Computed values

formula & space group & case & theory & remark & result \\
\hline
LaNbO4 & I41/a & La vacancy, in the growth that favours it most & r2SCAN with HSE06 band edges & further charges may be stable & defect formation energy E^f for a mid-gap Fermi level 1.90 eV \\
MnSe2O5 & C2/c & (001) surface, ending in Se over O & r2SCAN+U & - & sphere-integrated magnetisation of the outermost manganese atoms 4.20 μB \\
ZnSn(Sb$_{1-x}$As$_x$)$_2$ (x = 0.75) & I$\bar{4}$2d & chemically disordered alloy & r2SCAN+rVV10 & - & enthalpy of mixing 14.6 meV atom⁻¹; regular solution parameter Ω 0.155 eV per shared site; ρ 5.62 g/cm^3; unit-cell volume increase over the Vegard value 0.0 % \\
orthorhombic Sr$_3$GeO & Pnma & (110) surface plane, terminated by a half layer of Sr$_4$Ge$_2$, with Sr beneath & r2SCAN+rVV10 & - & work function Φ 2.4 eV \\
ZrSiO4 & I41/amd & Al on Si's site next to interstitial H & DFT-HSE06 & - & association energy (positive = bound) for (Al$_{Si}$–H$_{i}$) (q = +1) formed from Al$_{Si}$ (q = 0) + H$_{i}$ (q = +1) 0.41 eV; association energy (positive = bound) for (Al$_{Si}$–H$_{i}$) (q = 0) formed from Al$_{Si}$ (q = -1) + H$_{i}$ (q = +1) 0.76 eV; association energy (positive = bound) for (Al$_{Si}$–H$_{i}$) (q = -2) formed from Al$_{Si}$ (q = -1) + H$_{i}$ (q = -1) -0.19 eV \\
α-AgI$_3$O$_8$ & - & lithium interstitial (Li$_{i}$), equilibrated with the crystal's decomposition phases & r2SCAN with HSE06 band edges & further charges may be stable & defect formation energy E^f for a mid-gap Fermi level 1.43 eV \\
GaAlN2 & P3m1 & Al migration by the vacancy mechanism, charge: 3, path: the easiest & HSE06 on a learned potential's paths & - & migration barrier E$_m$ 2.39 eV \\
tetragonal MgSrSbF & P4/nmm & cobalt replacing magnesium (Co$_{Mg}$) & r2SCAN with HSE06 band edges & further charges may be stable & emission FWHM at 300 K for hole capture in charge state -1 0.33 eV \\